DFT results

Q: What does OFR2 give for a neutral vacancy on the Pt sublattice (V_Pt) in Nb3Mo3PtAl (space group R3) (32-atom cell)?
A: The DOS within ~0.4 eV of EF is 0.999 states/eV per atom.

Q: What does r²SCAN+SOC give for a neutral Ta-on-vanadium antisite defect (Ta_V) in TaVAl (space group Imma) (36-atom cell)?
A: The DOS within ~0.4 eV of EF is 0.739 states/eV per atom.

Task: estimate the rev-vdW-DF2 result for Ta2Se (space group P4/nmm).
Answer: DOS within ~0.4 eV of EF 0.601 states/eV per atom

Task: estimate the hybrid DFT (HSE06) result for W-site K (K_W) in WAlO4 (space group Cmmm) (1 in 4).
Answer: DOS within ~0.4 eV of EF 0.044 states/eV per atom

Q: What does SCAN give for B-site Cl (Cl_B) in TaB (tantalum monoboride) (space group Cmcm) (7.14% Cl)?
A: The DOS within ~0.4 eV of EF is 0.278 states/eV per atom.

Task: estimate the DFT (LDA) result for Ti-site Y (Y_Ti) in Ti2C (dititanium carbide) (space group Fd-3m) (1 in 32).
Answer: DOS within ~0.4 eV of EF 0.564 states/eV per atom

Task: estimate the DFT (r2SCAN) result for ZrNb2P (space group Cmcm).
Answer: DOS within ~0.4 eV of EF 0.475 states/eV per atom

Q: What does DFT (r2SCAN) give for Ta4Mo3Ir (space group Pmmm)?
A: The DOS within ~0.4 eV of EF is 0.509 states/eV per atom.

Task: estimate the OFR2 result for a neutral vacancy on the Ir sublattice (V_Ir) in Ba2IrO6 (space group P63mc) (54-atom cell).
Answer: DOS within ~0.4 eV of EF 0.549 states/eV per atom

Q: What does DFT (PBEsol) give for Mg3Au2In3Ge (space group Cm)?
A: The DOS within ~0.4 eV of EF is 0.347 states/eV per atom.

Task: estimate the vdW-DF-cx result for W2VSnS8 (space group Imm2).
Answer: DOS within ~0.4 eV of EF 0.260 states/eV per atom, spin polarisation near the Fermi level 23.27 % and largest on-site spin moment 1.125 μB

Task: estimate the DFT (PBEsol) result for a neutral Ir vacancy in Zr3IrN (space group Cmcm) (30-atom cell).
Answer: DOS within ~0.4 eV of EF 0.681 states/eV per atom

Q: What does DFT (PBEsol) give for Zn-site Cd (Cd_Zn) (site 3 of 5) in Ba2AgZn7 (space group P-4m2) (1 in 28)?
A: The DOS within ~0.4 eV of EF is 0.619 states/eV per atom.

Task: estimate the hybrid DFT (HSE06) result for a neutral vacancy on the In sublattice (V_In) (4-fold site) in Ba2ZnIn3Ga4 (space group P-4m2) (30-atom cell).
Answer: DOS within ~0.4 eV of EF 0.315 states/eV per atom

Q: What does DFT (PBEsol) give for Ni substituting for Cu in Ba2RhCu2 (space group R-3m) (1 in 14)?
A: The DOS within ~0.4 eV of EF is 0.817 states/eV per atom.

Task: estimate the hybrid DFT (HSE06) result for Ti6AuGa5 (space group Immm).
Answer: DOS within ~0.4 eV of EF 0.586 states/eV per atom

Task: estimate the AM05 result for Ag-site Pb (Pb_Ag) in AgInSn2 (space group P4/mmm) (1 in 9).
Answer: DOS within ~0.4 eV of EF 0.414 states/eV per atom

Q: What does rev-vdW-DF2 give for a neutral Ge-on-Pt antisite in IrPtGe (space group F-43m) (24-atom cell)?
A: The DOS within ~0.4 eV of EF is 0.292 states/eV per atom.

Task: estimate the r²SCAN-L result for a neutral Au-on-Zr antisite defect (Au_Zr) in ZrAuGa (space group P3m1) (54-atom cell).
Answer: DOS within ~0.4 eV of EF 0.377 states/eV per atom

Q: What does optB88-vdW give for a neutral S vacancy in Co2AuS4 (space group I41/amd) (28-atom cell)?
A: The DOS within ~0.4 eV of EF is 0.480 states/eV per atom.

Q: What does r²SCAN+SOC give for Zr-site Hf (Hf_Zr) in ZrIr2In (space group P4/mmm) (1 in 8)?
A: The DOS within ~0.4 eV of EF is 0.358 states/eV per atom.

Q: What does DFT (r2SCAN) give for LaCuIrGe2 (space group I-4m2)?
A: The DOS within ~0.4 eV of EF is 0.604 states/eV per atom.

Q: What does DFT (PBEsol) give for Pt-site Zn (Zn_Pt) (site 1 of 4) in Mg2ZrPt9 (space group P4/mmm) (1 in 18)?
A: The DOS within ~0.4 eV of EF is 0.591 states/eV per atom.

Q: What does DFT (PBEsol) give for Y4In3GaAl8 (space group I4/mmm)?
A: The DOS within ~0.4 eV of EF is 0.354 states/eV per atom, the GH is 53.27 GPa, the E_Hill is 128.9 GPa, the maximum phonon frequency at Γ (simulation cell) is 281.4 cm^-1, the E_mix (ref. YGaAl2 and YInAl2, both P4/mmm) is 3.436 meV atom⁻¹ and the polycrystalline Poisson's ratio ν (Hill average) is 0.210.

Task: estimate the hybrid DFT (HSE06) result for a neutral Hf-on-Zn antisite defect (Hf_Zn) (site 3 of 3) in Hf6CuZn5 (space group C2/m) (24-atom cell).
Answer: DOS within ~0.4 eV of EF 0.704 states/eV per atom

Q: What does WC give for Y-site Pt (Pt_Y) in CrB-type yttrium monosilicide (space group Cmcm) (12.5% Pt)?
A: The DOS within ~0.4 eV of EF is 0.529 states/eV per atom.

Task: estimate the OFR2 result for ZrV7C4S4 (space group P-3m1) (middle pair).
Answer: DOS within ~0.4 eV of EF 0.678 states/eV per atom

Task: estimate the hybrid DFT (HSE06) result for C-site Ge (Ge_C) in rock-salt titanium carbide (space group Fm-3m) (1 in 27).
Answer: DOS within ~0.4 eV of EF 0.110 states/eV per atom

Task: estimate the DFT (LDA) result for a neutral Sb-on-Au antisite defect (Sb_Au) in AuSb (space group Fm-3m) (32-atom cell) (remark: doubtful).
Answer: DOS within ~0.4 eV of EF 0.499 states/eV per atom

Task: estimate the DFT (r2SCAN) result for Sn-site B (B_Sn) in α-tin monoxide (space group P4/nmm) (1 in 16).
Answer: DOS within ~0.4 eV of EF 0.100 states/eV per atom

Task: estimate the r²SCAN-L result for Ag4Cu5 (space group C2/m).
Answer: DOS within ~0.4 eV of EF 0.286 states/eV per atom

Task: estimate the DFT (PBEsol) result for Cd substituting for Au in Rh3AuZn4 (space group Pmmm) (1 in 4).
Answer: DOS within ~0.4 eV of EF 0.334 states/eV per atom